## metal-to-metal interface of bcc Mo(110) with an interfacial O dose of 28.5 × 10¹⁴ at/cm², bottom-up layer sequence, 0° between close-packed rows
r2SCAN + Landauer transport results
remark: this method missed its lab check on sharp joins of pure metals; an idealized interface; a lower structure may exist
specific resistance: 13.6 fΩ m²
mean electron reflection probability: 94.0 %
area-normalized Landauer conductance: 0.06903 ×10¹⁵ S/m²

## Σ29 (520)[001] symmetric tilt grain boundary in fcc Ir
LAK + Landauer transport results
remark: the same calculation in r2SCAN missed its lab check
specific resistance: 0.747 fΩ m²
mean electron reflection probability: 60.1 %
area-normalized Landauer conductance: 0.8049 ×10¹⁵ S/m²

## Lu-rich antiphase boundary on (1 0 0) with displacement vector 1/2[1 -1 0] in L12 Al3Lu
PBEsol + Landauer transport results
remark: the same calculation in r2SCAN missed its lab check on pure metals' clean boundaries
specific resistance: 2.50 fΩ m²
mean electron reflection probability: 60.1 %
area-normalized Landauer conductance: 0.2402 ×10¹⁵ S/m²

## the Σ5 (310)[001] symmetric tilt grain boundary in bcc W
LAK + Landauer transport results
remark: the same calculation in r2SCAN missed its lab check
specific resistance: 1.29 fΩ m²
mean electron reflection probability: 49.7 %
area-normalized Landauer conductance: 0.3859 ×10¹⁵ S/m²